First-principles data

At the PBEsol level, IrLiRbCl₆ in No. 162 shows a D(E) averaged from about 0.4 eV below to about 0.4 eV above EF of 0.340 states/eV per atom and a relative energy vs. P312 ordering of 166.7 meV atom⁻¹.